Computed values

CaNb2As2P (P-3m1) was studied in PBE, where its net transport spin polarization along the majority-spin direction equals 0.0 %.

YBi2O4I (P4/mmm) was studied in HSE06, where its computed minimum direct band gap equals 2.81 eV.

Within HSE06, MgPo (magnesium polonide) (P6_3mc) is found to have a ΔH_f of -0.8 eV atom⁻¹.

Within G₀W₀@r²SCAN, NaMg2As2H (P3m1) (start: r²SCAN) is found to have a smallest vertical quasi-particle gap at the G₀W₀ level with an r²SCAN reference of 2.21 eV and an E_g,dir − E_g (G0W0 on r2SCAN) of 0.00 eV.